crystal	system	functional	remark	reaction energy for dissociation at 0 K [eV]
gas-phase dissociation SiH2(OSiMe3)⁻ → SiH(OSiMe3) + H⁻	-	ωB97M-V//ωB97X-D3(BJ)	not checked against measurements	2.92
reaction SnF(OH)3⁺(g) → SnF(OH)2(g) + OH⁺(g)	-	ωB97M-V//ωB97X-D3(BJ)	not checked against measurements	5.57
the gas-phase dissociation WO2(NMe2)⁺ → WO2⁺ + NMe2	-	ωB97M-V//ωB97X-D3(BJ)	not checked against measurements	4.89
loss of H⁻ from gaseous AsH(OH)⁻ to give As(OH)	-	ωB97M-V//ωB97X-D3(BJ)	not checked against measurements	2.98
reaction WSCl2⁺(g) → WSCl(g) + Cl⁺(g)	-	ωB97M-V//ωB97X-D3(BJ)	not checked against measurements	9.18
gas-phase dissociation nBuSH⁺ → CH2CH2SH + C2H5⁺	parent molecule: 1-butanethiol	ωB97M-V//ωB97X-D3(BJ)	not checked against measurements	2.73
dissociation of gas-phase Si(SiCl3)Cl2⁺ into Si(SiCl3)Cl⁺ and Cl	-	ωB97M-V//ωB97X-D3(BJ)	not checked against measurements	4.38
the gas-phase dissociation MoF5(SH)⁻ → MoF4(SH) + F⁻	-	ωB97M-V//ωB97X-D3(BJ)	not checked against measurements	3.82
gas-phase dissociation Si(NsBu2)⁺ → Si⁺ + NsBu2	-	ωB97M-V//ωB97X-D3(BJ)	not checked against measurements	6.12
gas-phase dissociation GaMe2(vinyl)⁻ → GaMe2 + C2H3⁻	-	ωB97M-V//ωB97X-D3(BJ)	not checked against measurements; the ion is at best metastable	2.85
reaction ScCl3(OH2)⁺(g) → ScCl2(OH2)(g) + Cl⁺(g)	-	ωB97M-V//ωB97X-D3(BJ)	not checked against measurements	7.91
the gas-phase dissociation HNEt2⁺ → CH3CH2NHCH2⁺ + CH3	parent molecule: diethylamine	ωB97M-V//ωB97X-D3(BJ)	not checked against measurements	1.19
gas-phase dissociation SbH2(NHMe)⁺ → SbH2⁺ + NHMe	-	ωB97M-V//ωB97X-D3(BJ)	not checked against measurements	2.83
reaction Cr(CO)2⁺(g) → Cr(CO)(g) + CO⁺(g)	-	ωB97M-V//ωB97X-D3(BJ)	not checked against measurements	9.39
gas-phase dissociation phenol⁺ → OPh⁺ + H	-	ωB97M-V//ωB97X-D3(BJ)	not checked against measurements	3.91
gas-phase dissociation SnMe2(tBu)⁺ → SnMe2 + tBu⁺	-	ωB97M-V//ωB97X-D3(BJ)	not checked against measurements	1.72
the gas-phase dissociation BF3(OMe2)⁻ (in loosely held pieces) → BF2(OMe2) + F⁻	-	ωB97M-V//ωB97X-D3(BJ)	not checked against measurements	5.06
dissociation of gas-phase RuHCl⁺ into RuH⁺ and Cl	-	ωB97M-V//ωB97X-D3(BJ)	not checked against measurements; a ground state's spin is unsure	3.21
removal of one neutral hydrogen atom from gaseous HfHCl2⁻ to leave HfCl2⁻	-	ωB97M-V//ωB97X-D3(BJ)	not checked against measurements	2.71
the gas-phase dissociation ZrF4(NMe3)⁺ (in loosely held pieces) → ZrF4⁺ + NMe3	-	ωB97M-V//ωB97X-D3(BJ)	not checked against measurements	6.33
NH2⁻ + TaF4 fragmentation channel of gas-phase TaF4(NH2)⁻	-	ωB97M-V//ωB97X-D3(BJ)	not checked against measurements	4.34
gas-phase dissociation ZrCpBr⁻ → ZrBr⁻ + Cp	-	ωB97M-V//ωB97X-D3(BJ)	not checked against measurements; a ground state's spin is unsure	4.57
reaction CF2ClBr⁺(g) → CF2Br(g) + Cl⁺(g)	-	ωB97M-V//ωB97X-D3(BJ)	not checked against measurements	5.50
the gas-phase dissociation WCl2Br3⁺ → WClBr3⁺ + Cl	-	ωB97M-V//ωB97X-D3(BJ)	not checked against measurements; far from the other functionals	2.03
the gas-phase dissociation TiCl2(NMe2)⁻ → TiCl2 + NMe2⁻	-	ωB97M-V//ωB97X-D3(BJ)	not checked against measurements	4.13
gas-phase dissociation Fe(allyl)2⁺ (rearranged) → Fe(allyl)⁺ + allyl	-	ωB97M-V//ωB97X-D3(BJ)	not checked against measurements; a ground state's spin is unsure; spin-contaminated	3.34
the gas-phase dissociation HfCl3(NC4H8)⁺ → HfCl3⁺ + NC4H8	ligand: pyrrolidino	ωB97M-V//ωB97X-D3(BJ)	not checked against measurements	3.74
gas-phase dissociation AlH2(NEtMe)⁺ → AlH2 + NEtMe⁺ (rearranged)	-	ωB97M-V//ωB97X-D3(BJ)	not checked against measurements	1.29
gas-phase dissociation Fe(CO)4(SMe2)⁺ → Fe(CO)4 + Me2S⁺	-	ωB97M-V//ωB97X-D3(BJ)	not checked against measurements; the double hybrid and the other functionals disagree; a ground state's spin is unsure	3.17
the gas-phase dissociation Zr(OMe)2⁺ → Zr(OMe)⁺ + OCH3	-	ωB97M-V//ωB97X-D3(BJ)	not checked against measurements	5.09
reaction PbS2⁺(g) → PbS(g) + S⁺(g)	-	ωB97M-V//ωB97X-D3(BJ)	not checked against measurements	2.74
gas-phase dissociation Ta(allyl)Cl4⁻ → Ta(allyl)Cl3 + Cl⁻	-	ωB97M-V//ωB97X-D3(BJ)	not checked against measurements	2.28